| Formula | Case | Functional | Remark | Result |
|---|---|---|---|---|
| dissociation of CCHCHCC* into CHCHCC* and C* on Mo/N-terminated β-Mo2N(001) | - | optB88-vdW//rev-vdW-DF2 | not checked against measurements | reaction energy with each species adsorbed separately -0.43 eV |
| the reaction Al(CH3)2* + ScI3* → Al(CH3)2I* + ScI2* on Al/Sc-terminated Al3Sc(111) | - | optB88-vdW//rev-vdW-DF2 | this method puts whole depositions too far uphill | reaction energy with each species adsorbed separately 0.98 eV |
| otherwise clean GaN(10-10) surface | reaction Ga(CH3)2* → GaCH3* + CH3* (decomposition of an adsorbed fragment; the group's CH3 moves to a surface Ga atom that is three or more bonds from its site, and its Ga atom bonds to a surface N atom that is two bonds from its site) at two bonded surface atoms (Ga-H and N-Ga(CH3)2), 1.32 nm² cell | r2SCAN+rVV10 | not checked against measurements | E_rxn -0.20 eV; reaction energy to the product, at the best site found -0.31 eV |
| bare NiSi(010), in the setting Pnma, whose b is the shortest axis | etch step ClF3(g) → Cl (on 1 Si) + 2 F (each on 1 Si) + F (on 2 Ni) (ClF3 breaking its Cl-F bond), 1.13 nm² cell | rev-vdW-DF2//r2SCAN+rVV10 | not checked against measurements; the surface is metastable, as it has a lower form | reaction energy from the separated reactants to the product -11.04 eV |
| non-crystalline Si3N4 with 4.3 surface NH2 and 4.3 surface NH per square nanometer | reaction N-H* + MoO2Cl2 → N-MoO2Cl* + HCl at a full inhibitor layer of CF3C2H4SH (bound by CF3C2H4SH + NH2* → C3H4SF3* + NH3; 3.4 per nm²), 1.16 nm² cell | rev-vdW-DF2//r2SCAN+rVV10 | not checked against measurements; its edge-sharing tetrahedra may be unusually reactive; one patch of a glass that a learned potential made; the slab has a lower form | reaction energy from the separated reactants to the adsorbed products 0.84 eV |
| vitreous TiSi2O6 | reaction Ti-O + H2O → Ti-OH + H-O of one molecule with one Ti-O bond, lowest found in a search over such bonds | PBE0-D3(BJ) on r2SCAN+rVV10 geometries | the same calculation in r2SCAN+rVV10 missed its lab check on reaction energies; a learned potential made the glass; the search is unsure in glasses with a metal | energy of reaction from the separated gas molecule and glass, negative when energetically favored -1.56 eV |
| Re(0001) + 3.8 Br nm⁻² (terrace) | etch step *ReBr2 + *Br → ReBr3(g) (the Re is an adatom, and takes Br from the terrace), 1.05 nm² cell | rev-vdW-DF2//r2SCAN+rVV10 | not checked against measurements; other bonds change too; the open-shell product is less sure | overall reaction energy to the desorbed products 6.54 eV; desorption energy (E_des) of the gas-phase product 5.69 eV; energy to desorb the gaseous product from its lowest-energy adsorbed form found 5.91 eV |
| Si(100)-(2×1):H with one H per dimer atom | reaction Si-H* + SiMe3(NMe2) → Si-SiMe3* + HNMe2 (SiMe3(NMe2) = (dimethylamino)trimethylsilane), 1.18 nm² cell | optB88-vdW//r2SCAN+rVV10 | not checked against measurements | reaction energy from the separated reactants to the adsorbed products -0.37 eV; overall energy change of reaction from isolated reactants to isolated products 0.01 eV; product desorption energy 0.38 eV |
| bond scission of adsorbed CH3N(CH3)CH2C(CH3)(O)O that gives CH3N(CH2)CH2C(CH3)(O)O* and H* on copper (111) | - | RPBE//rev-vdW-DF2 | not checked against measurements | reaction energy with each species adsorbed separately 0.68 eV |
| SiFI3* → SiFI2* + I* on the Si-terminated tetragonal MoSi2(112) surface | - | optB88-vdW//rev-vdW-DF2 | not checked against measurements; an adsorbate has partly split | reaction energy with each species adsorbed separately -0.41 eV |
| bond scission of adsorbed BCl2 that gives BCl* and Cl* on molybdenum (110) | - | optB88-vdW//rev-vdW-DF2 | not checked against measurements | reaction energy with each species adsorbed separately -1.17 eV |
| methylated amorphous SiO2 with 2.8 × 10¹⁴ Si-CH3/cm² and 1.4 × 10¹⁴ OH/cm² (SiOCH model) | reaction [C4H7O2]* + Ru(tmm)(CO)3 → [C4H7O2]Ru(tmm)(CO)2* + CO (Ru(tmm)(CO)3 = tricarbonyl(trimethylenemethane)ruthenium) at a full inhibitor layer of butanoic acid (bound by nPrCOOH + OH* → C4H7O2* + H2O; 0.7 per nm²), 1.45 nm² cell | HSE06-D3(BJ)//r2SCAN+rVV10 | not checked against measurements; one patch of a glass that a learned potential made; the slab may have a lower form | reaction energy from the separated reactants to the adsorbed products 0.80 eV; overall energy change of reaction from isolated reactants to isolated products 1.01 eV |
| the reaction IrH(PF3)2* → Ir(PF3)2* + H* on Si-terminated IrSi(011) (axes b < a < c) | - | r2SCAN+rVV10//rev-vdW-DF2 | this method puts whole depositions too far uphill | reaction energy with each species adsorbed separately -0.07 eV |
| amorphous Y2Si2O7 | reaction Si-O + H2O → Si-OH + H-O of one molecule with one Si-O bond, mean over 3 typical bonds | PBE0-D3(BJ) on r2SCAN+rVV10 geometries | the same calculation in r2SCAN+rVV10 missed its lab check on reaction energies; a learned potential made the glass; the search is unsure in glasses with a metal; many such bonds gave no path; at some sites the attacked bond doesn't fully break | energy of reaction from the separated gas molecule and glass, negative when energetically favored 0.73 eV |
| cyclo[C(C(C)(CH2))CCHC(CH2)CHCH]_ad → cyclo[C(C(C)(CH2))CCC(CH2)CHCH]_ad + H_ad on the (10-15) surface of Ru | - | RPBE//rev-vdW-DF2 | not checked against measurements | reaction energy with each species adsorbed separately -0.18 eV |
| H/Si0.5Ge0.5(100)-(2×1) (two H per dimer, one on each atom) | reaction Si-H* + Ru(tmm)(CO)3 → Si-Ru(CO)3(tmm·H)* (Ru(tmm)(CO)3 = tricarbonyl(trimethylenemethane)ruthenium), 1.22 nm² cell | rev-vdW-DF2//r2SCAN+rVV10 | not checked against measurements; one random arrangement of the alloy | reaction energy from the separated reactants to the adsorbed products -0.74 eV |
| fragmentation of surface-bound Al(N(CH3)2)(Cp) into the adsorbates Al(Cp) and N(CH3)2 on RhAl(110) terminated by aluminum and rhodium | - | RPBE//rev-vdW-DF2 | this method puts whole depositions too far uphill | reaction energy with each species adsorbed separately -0.17 eV |
| H-covered Ge(001)-2×1, strained by −1.5% in its plane | reaction H* + H* → H2(g) (recombinative desorption) with one atom from each of two neighbouring top atoms that aren't dimerised (GeH-H and GeH-H), 2.48 nm² cell | HSE06-D3(BJ)//r2SCAN+rVV10 with a ωB97M-V cluster correction | not checked against measurements | reaction energy with products at infinite separation 0.04 eV; pre-desorption reaction energy (to adsorbed products) 0.03 eV; E_des of the gaseous product 0.01 eV |
| hydrogenated amorphous silicon-carbon alloy (a-SiC:H) with 42 at.% H (model composition Si40C44H60) | reaction Si-Si + H2O → Si-OH + H-Si of one molecule with one Si-Si bond, at one 2.41 Å bond picked as typical, with the attacked Si bonded to 3 C and 1 Si, and the leaving Si to 3 C and 1 Si at angles of 100°, 104° and 118° to the bond | rev-vdW-DF2 on r2SCAN+rVV10 geometries | the same calculation in r2SCAN+rVV10 missed its lab check on reaction energies; the glass is a bond-switching model | energy of reaction from the separated gas molecule and glass, negative when energetically favored -0.06 eV |
| CH2N* → CH2* + N* on Ru/Si-terminated RuSi(110) with the CsCl structure | - | optB88-vdW//rev-vdW-DF2 | not checked against measurements | reaction energy with each species adsorbed separately 0.96 eV |
| reaction SiH* → H* + Si* on Si-terminated ZrSi2(021) (axes c < a < b) | - | optB88-vdW//rev-vdW-DF2 | not checked against measurements | reaction energy with each species adsorbed separately -0.22 eV |
| surface reaction CH3CH2CH2* → CH3CHCH2* + H* on the Al-terminated γ-TiAl(110) surface | - | r2SCAN+rVV10//rev-vdW-DF2 | not checked against measurements; the slab's lower magnetic state isn't used | reaction energy with each species adsorbed separately 0.00 eV |
| amorphous Si2N2O substrate exposing 1.7 NH2, 3.4 OH and 3.4 NH sites per square nanometer | reaction O-H* + BCl3 → O-BCl2* + HCl, 1.18 nm² cell | ωB97M-V//r2SCAN+rVV10 | not checked against measurements; its edge-sharing tetrahedra may be unusually reactive; one patch of a glass that a learned potential made; the adsorbed by-product has given its proton to another atom; the slab has a lower form | reaction energy from the separated reactants to the adsorbed products -1.54 eV; product desorption energy 0.66 eV |
| the reaction CH2OH* → CH2* + OH* on Hf/N-terminated HfN(100) | - | optB88-vdW//rev-vdW-DF2 | not checked against measurements; the program warned about an electronic state | reaction energy with each species adsorbed separately -1.21 eV |